Crystal, Space group, Functional, Remark, Energy of mixing from BaBi2O4 and BaSb2O4 in the C2/m structure [meV/atom]
BaBiSbO4, C2/m, PBEsol+D3, doubtful: it includes the strain energy of another functional's geometry, -0.744